ScZn4Ge2 (space group P-3m1) / r2SCAN / formation energy per atom -0.2 eV atom⁻¹